Calculated properties

Task: estimate the rev-vdW-DF2 result for InMe3 adsorbed on Ru(0001), with a full layer of H in fcc hollows (undissociated, 0.99 molecules/nm²) (remark: not checked against measurements).
Answer: E_ad (negative values indicate attraction to the surface) -0.58 eV

Task: estimate the PBE0-D3(BJ)//ωB97X-D3(BJ) result for the gas-phase ion-pair formation e⁻ + Me2NNH2 → (CH3)2NNH⁺ + H⁻ + e⁻ (parent molecule: 1,1-dimethylhydrazine) (remark: not checked against measurements).
Answer: thermodynamic threshold (T = 0 K) 9.25 eV

Task: estimate the r²SCAN result for an O vacancy with added H near the interface of amorphous Al2O3 on β-Ga2O3(-201) (1.1 Å into the amorphous Al2O3 from interface 1) (remark: one site in one model; a lower structure may be missing; the passivant doesn't stay bonded at the defect; a nearby site is lower; a lower state of another sort isn't counted; not checked against measurements).
Answer: binding energy (positive if bound) relative to a free H atom (Fermi level at the VBM of β-Ga2O3) 4.14 eV and binding energy (positive if bound) relative to a free H atom (Fermi level at mid-gap of β-Ga2O3) 2.63 eV

Task: estimate the rev-vdW-DF2//r2SCAN+rVV10 result for the reaction HfCl4 → HfCl3* + Cl* at a full inhibitor layer of butylphosphonic acid (bound by BuPO3H2 → PC4H10O3* + ½ H2; 5.9 per nm²) on bare Mo(110) surface (simulation cell cross-section 1.54 nm²) (remark: not checked against measurements; a higher saddle may lie on the way; an inhibitor lifts off the surface, over an unknown barrier; includes a rearrangement of the surface; the inhibitors move aside, over an unknown barrier; the top may be a constrained point on the way into the layer).
Answer: energy of the transition state with respect to the separated reactants 1.10 eV and E_TS(inhibited) − E_TS(uninhibited), each at its best site 3.94 eV

Q: What does PBE0-D3(BJ)//ωB97X-D3(BJ) give for the gas-phase ion-pair dissociation e⁻ + PdCl2 → PdCl⁺ + Cl⁻ + e⁻ (remark: not checked against measurements)?
A: The thermodynamic threshold (T = 0 K) is 8.52 eV.

Q: What does RPBE//r2SCAN+rVV10 give for the reaction C2H5* → H* + C2H4(g) (β-hydride elimination; the group's β H atom goes to a surface P atom that is bonded to its site) at the two atoms of one dimer (In-C2H5 and bare P) on otherwise bare InP(001)-(2×4) with surface heterodimers (periodic surface cell, 2.77 nm²) (remark: not checked against measurements)?
A: The activation energy is 1.24 eV and the reverse barrier height with respect to the products in their adsorbed state is 0.46 eV.

Q: What does DD-RSH-CAM give for an interstitial F atom in ZB InAs?
A: The distance between F and its nearest neighbor As in the +1 charge state is 1.84 Å and the distance between F and its nearest neighbor In in the -1 charge state is 2.42 Å.

Task: estimate the PBE0-D3(BJ)//ωB97X-D3(BJ) result for gaseous SeS (name: selenium monosulfide) (remark: not checked against measurements).
Answer: VIE 9.31 eV, adiabatic ionization potential 9.25 eV, vertical electron affinity 1.59 eV and VDE (anion) 1.87 eV

Q: What does PBE0-D3(BJ)//ωB97X-D3(BJ) give for gaseous WF(NH2) (name: amidofluorotungsten) (remark: not checked against measurements; a ground state's spin is unsure)?
A: The VIE is 7.39 eV, the adiabatic ionization potential is 7.24 eV, the vertical electron affinity is 0.33 eV and the electron affinity E(optimized neutral) − E(optimized anion) is 0.88 eV.

Q: What does r2SCAN+rVV10 give for an unsupported w-ZnO(10-10) film (P6_3mc, 8 cation layers) (clean slab) (remark: this method missed its lab check)?
A: The interlayer relaxation between cation layers 1 and 2 relative to the bulk (numbered from the surface, averaged over both faces) is -3.4 %, the interlayer relaxation between cation layers 2 and 3 relative to the bulk (numbered from the surface, averaged over both faces) is -0.4 %, the interlayer relaxation between cation layers 3 and 4 relative to the bulk (numbered from the surface, averaged over both faces) is -0.1 % and the interlayer relaxation between cation layers 4 and 5 relative to the bulk (numbered from the surface, averaged over both faces) is 0.0 %.

Task: estimate the ωB97M-V//r2SCAN+rVV10 result for the reaction O-H* + MoCp2H2 → O-MoH(C5H5)2* + H2 (MoCp2H2 = bis(cyclopentadienyl)dihydridomolybdenum) at a full inhibitor layer of bis(dimethylamino)dimethylsilane (bound by SiMe2(NMe2)2 + H* → SiC4H12N* + C2H7N; 2.1 per nm²) on amorphous SiO2 surface bearing 4.1 OH groups per nm² (simulation cell cross-section 1.45 nm²) (remark: not checked against measurements; one patch of a glass that a learned potential made; the separated products may be too high; the slab has a lower form).
Answer: energy of the separated products relative to the separated reactants 0.38 eV

Task: estimate the LC-ωPBE-D3(BJ)/SMD//B3LYP-D4 with no outer waters result for the aqueous conversion of [Ce(C2H4O2)(OH)(H2O)7]³⁺ (capped square antiprismatic, singlet, ligand bound by 1 carboxyl O, protonated at carboxyl O) to [Ce(C2H3O2)(H2O)8]³⁺ (capped square antiprismatic, singlet, ligand bound by 1 carboxyl O) (balanced by liquid water; ligand, in any protonation state: acetate) (remark: not checked against measurements).
Answer: change in standard Gibbs free energy at 25 °C 4.9 kJ mol⁻¹

Task: estimate the ωB97M-V//ωB97X-D3(BJ) result for gaseous MoCl(CO)4 (name: tetracarbonylchloromolybdenum).
Answer: Mo 4d character of the excess-electron orbital in the relaxed anion 54 %, O 2p character of the excess-electron orbital in the relaxed anion 20 %, C 2p character of the excess-electron orbital in the relaxed anion 15 %, Cl 3p character of the excess-electron orbital in the relaxed anion 6 % and root-mean-square orbital radius r_rms of the excess electron (relaxed anion) 1.9 Å

Task: estimate the transition-state theory on HSE06-D3(BJ)//r2SCAN+rVV10 result for tetrakis(dimethylamido)hafnium adsorbed on a full inhibitor layer of acetylacetone (enol) (bound by Hacac + OH* → C5H7O2* + H2O; 2.8 per nm²) on Cu native-oxide surrogate, Cu2O(100) with 5.6 bridging OH per square nanometer (1.43 nm² supercell, gas pressure 10 Pa) (remark: not checked against measurements; with estimated vibrations).
Answer: log10(equilibrium coverage) of the molecularly adsorbed species at 250 °C, as a fraction of sites and with reactions neglected -9.8

Q: What does r2SCAN+rVV10//rev-vdW-DF2 give for Al/Ir-terminated IrAl(110) with adsorbed CH3C(CH)CH (remark: the same calculation in rev-vdW-DF2 missed its lab check)?
A: The formation energy ΔE_f with respect to gaseous CH4 and H2 is 3.90 eV.

Task: estimate the ωB97M-V//ωB97X-D3(BJ) result for the gas-phase dissociative ionization e⁻ + CuCp(SMe2) → CuCp + Me2S⁺ + 2 e⁻ (remark: not checked against measurements).
Answer: thermodynamic threshold (T = 0 K) 10.11 eV

Task: estimate the B2GP-PLYP-D3(BJ)//ωB97X-D3(BJ) result for the gas-phase dissociative electron attachment e⁻ + NH3 → NH2⁻ + H (remark: not checked against measurements).
Answer: thermodynamic threshold (T = 0 K) 3.81 eV

Task: estimate the r2SCAN on r2SCAN+rVV10 geometries result for one N2 molecule in FSG (SiOF) with 7 at.% F (modeled as Si36F8O68) (bottleneck of one cell, ring = 8 Si + 8 O, d(bottleneck center–nearest atom) = 2.42 Å in the unperturbed host, guest–host d_min = 2.73 Å for N···O) (remark: not checked against measurements; the glass is a bond-switching model).
Answer: percolation barrier for permeation through the glass, measured from the free gas 0.54 eV and E_a for diffusion (highest transition state on the easiest route through the glass vs. the most stable site) 0.61 eV

Q: What does r2SCAN+rVV10//rev-vdW-DF2 give for an adlayer of CHC on the Si termination of TaSi2(10-12) (cell cross-section 1.53 nm^2) (remark: not checked against measurements)?
A: The ΔE_f per adsorbate at 0.7 nm^-2 vs. CH4(g) and H2(g), mean is 2.39 eV, the ΔE_f per adsorbate at 2.6 nm^-2 vs. CH4(g) and H2(g), mean is 2.55 eV, the ΔE_f per adsorbate at 3.9 nm^-2 vs. CH4(g) and H2(g), mean is 2.57 eV and the ΔE_f per adsorbate at 4.6 nm^-2 vs. CH4(g) and H2(g), mean is 2.74 eV.

Task: estimate the ωB97M-V/C-PCM//B3LYP-D4 result for the Si(NHSiH3)2(OH)-NHSiH3 + NH3 reaction in water (Si–N bond breaking, silicon nitride cluster model) (3 extra explicit H2O, [etchant] = 1 M, associative alternative to the lowest pathway found) (remark: this method missed its lab check; ωB97M-V's Si-N barriers are far below those from measured etch rates).
Answer: Gibbs free energy barrier at 25 °C (largest rise from the reactants or any preceding minimum) 109.7 kJ mol⁻¹

Task: estimate the rev-vdW-DF2 result for substitutional Ru at the Zr site 4.6 Å below the Si-terminated ZrSi2(021) surface (axes c < a < b) (remark: this method missed its lab check on pure metals).
Answer: E_sub (Ru replacing Zr, solid Ru and Zr as references) 2.69 eV

Q: What does harmonic transition-state theory on optB88-vdW//rev-vdW-DF2 give for ring ligand loss from adsorbed Ru(cyclo[CH2CHCHCHCHCH])(CO)3 to give Ru(CO)3* and cyclo[CH2CHCHCHCHCH]* on the Al termination of RuAl(100) (remark: the same calculation in rev-vdW-DF2 missed its lab check on barriers)?
A: The log10(k_f/s⁻¹) at 200 °C is 12.2, the log10(k_f/s⁻¹) at 300 °C is 12.3, the log10(k_f/s⁻¹) at 400 °C is 12.4 and the log10 of the site-normalized backward rate constant in s⁻¹ at unit coverages, 300 °C is -5.3.

Task: estimate the r2SCAN + spin-orbit coupling result for β-LiSn in I41/amd (r2SCAN structure).
Answer: v_F (Fermi-surface average) 9.01 ×10⁵ m/s

Task: estimate the r2SCAN+rVV10 result for perovskite SrTiO3:Ba (4 Ba_Sr per 8 f.u.) (one quasi-random cell, (001) film clamped to the lattice of SrVO3, space group P42mc) (remark: not checked against measurements; for one orientation of the dopants).
Answer: O contribution to the valence band maximum 0.99 and Ti weight at the conduction band minimum (CBM) 0.96